{"compound": "AlN", "space_group": "Fm-3m", "system": "-2% axial strain in the [110] direction", "method": "rSCAN", "direction-averaged hole mass m_h (harmonic mean) [m0]": 0.580, "energy relative to the unstrained structure [meV atom⁻¹]": 6.401, "uniaxial tensile stress (negative in compression) [GPa]": -12.60}
{"compound": "NiAg7", "space_group": "Fm-3m", "method": "r²SCAN", "near-Fermi-level density of states (DOS, window half-width ≈ 0.4 eV) [states/eV per atom]": 0.351, "isotropic shear modulus μ (Hill approximation) [GPa]": 35.62, "Hill-averaged Young's modulus [GPa]": 96.76, "C11 [GPa]": 174.1, "C12 [GPa]": 65.92, "C13 [GPa]": 101.5}
{"compound": "HfZrIr2Co2In2", "space_group": "P-4m2", "system": "(001) biaxial strain, ε = -2.4%", "method": "r²SCAN", "cell volume per atom [Å^3/atom]": 16.1}
{"compound": "C16H8N2", "space_group": "P-1", "method": "r2SCAN+D3(BJ)", "lowest zone-centre optic mode frequency (negative when imaginary) [cm-1]": 50.46}
{"compound": "Cu2TeS", "space_group": "Cmc21", "method": "GGA-PBEsol", "Debye temperature (elastic) [K]": 194.8}
{"compound": "In2MoWN6", "space_group": "R3", "method": "GGA-PBEsol", "cell volume per atom [Å^3/atom]": 12.0}
{"compound": "Mg2PN3", "space_group": "Cmc2_1", "system": "-0.75% axial strain in the [001] direction", "method": "MACE-MPA-0 (machine-learned potential)", "energy relative to the unstrained structure [meV atom⁻¹]": 0.316, "uniaxial tensile stress (negative in compression) [GPa]": -1.212}
{"compound": "FeCo2Ga3", "space_group": "P4/mmm", "system": "+1% biaxial strain in the (001) plane", "method": "GGA-PBEsol", "lattice parameter a [Å]": 2.872, "c-axis length [Å]": 8.432, "theoretical density [g/cm3]": 9.141, "avg. NN distance r_NN [Å]": 2.462, "minimum first-shell coordination distance d_min of Fe [Å]": 2.461, "distance from Fe to its farthest first-shell neighbor [Å]": 2.461}
{"compound": "Co2PtPd", "space_group": "P4/nmm", "method": "r²SCAN", "total magnetic moment per atom [μB per atom]": 1.19}
{"compound": "AlSbSe2Te", "space_group": "P3m1", "method": "rev-vdW-DF2", "C33 [GPa]": 53.46, "C44 [GPa]": 11.83, "isotropic Poisson ratio (VRH)": 0.285}
{"compound": "UPt4B", "space_group": "P6/mmm", "system": "(11-20) biaxial strain, ε_∥ = +1.5%, ε_⊥ = 0", "method": "PET-OMat-S (machine-learned potential)", "energy relative to the unstrained structure [meV atom⁻¹]": 9.307, "mean in-plane stress σ_∥ (positive = tensile) [GPa]": 5.782}
{"compound": "NpH3", "space_group": "P-3m1", "system": "(0001) biaxial strain, ε = +2.4%", "method": "GGA-PBEsol", "remark": "doubtful", "energy relative to the unstrained structure [meV atom⁻¹]": 7.018}
{"compound": "Nb2W3Pt", "space_group": "Cmmm", "method": "GGA-PBEsol", "near-Fermi-level density of states (DOS, window half-width ≈ 0.2 eV) [states/eV per atom]": 0.994}
{"compound": "Pb2Mg2SSe3", "space_group": "P4mm", "system": "at a pressure of 1.5 GPa", "method": "GGA-PBEsol", "cell volume per atom [Å^3/atom]": 23.5}
{"compound": "Eu3Si6N4O9", "space_group": "P3", "method": "PBE+U", "cell volume per atom [Å^3/atom]": 13.5}
{"compound": "CsAs4N3O6", "space_group": "P6/mmm", "method": "HSE06+D3(BJ)", "calculated band gap [eV]": 4.06}
{"compound": "Ca2HfTiO6", "space_group": "I4/m", "system": "+1.6% axial strain in the [100] direction", "method": "HSE", "calculated band gap [eV]": 4.53}
{"compound": "BaSiAs2O8", "space_group": "C2/m", "method": "SevenNet-0 (machine-learned potential)", "remark": "without LO-TO splitting", "highest-frequency Γ mode without LO–TO splitting [cm-1]": 926}
{"compound": "HfSnPt2S8", "space_group": "P2/m", "method": "r2SCAN+rVV10", "isotropic shear modulus μ (Hill approximation) [GPa]": 26.93, "Hill-averaged Young's modulus [GPa]": 66.68, "isotropic Poisson ratio (VRH)": 0.238}
{"compound": "Nb4Zn3", "space_group": "P6/mmm", "method": "PET-OMAD-S (machine-learned potential)", "lowest zone-centre optic mode frequency (negative when imaginary) [cm-1]": 123.1}
{"compound": "Au2As2SeS", "space_group": "Pc", "method": "r2SCAN+D3(BJ)", "lattice parameter a [Å]": 5.712, "b [Å]": 5.888, "c-axis length [Å]": 8.052, "theoretical density [g/cm3]": 8.032, "avg. NN distance r_NN [Å]": 2.375, "β angle of the conventional unit cell [deg]": 91.15}
{"compound": "ZrCoSi", "space_group": "Pnma", "system": "(010) biaxial strain, ε = +2.4%", "method": "GGA-PBEsol", "near-Fermi-level density of states (DOS, window half-width ≈ 0.4 eV) [states/eV per atom]": 0.741, "energy relative to the unstrained structure [meV atom⁻¹]": 14.76, "mean in-plane stress σ_∥ (positive = tensile) [GPa]": 6.475}
{"compound": "Ti2VTe4", "space_group": "P-1", "system": "(001) biaxial strain, ε = +1.6%", "method": "GGA-PBEsol", "distance from Ti to its farthest first-shell neighbor [Å]": 2.924, "strain perpendicular to the (001) plane [%]": -1.510}
{"compound": "K2AgMnBr6", "space_group": "C2/m", "system": "alternating spin-up and spin-down (110) planes", "method": "r²SCAN", "total magnetic moment per atom [μB per atom]": 0.00}